Calculated properties

NiFeSeTe (space group Pmm2, No. 25)
functional: rev-vdW-DF2
ΔE_f: -0.17 eV per atom